First-principles data

Within r²SCAN, Tutton salt Rb2Zn(SeO4)2·6H2O is found to have a shear modulus G of 9.6 GPa, an E-modulus of 25.7 GPa, a Poisson's ratio σ of 0.34, a calculated density of 2.91 g/cm^3, a B of 26.0 GPa and an A^U of 0.80.